Formula	Symmetry	Theory	Cell volume per atom [A^3/atom]
Ca4RhIn	C2/c	r²SCAN	29.7
Ca4YTe5	I4/mmm	r2SCAN+rVV10	31.1
Ba2HI2Cl	P-4m2	r2SCAN+rVV10	32.7
KCo2Cl6	C2/c	r2SCAN+U+rVV10	28.2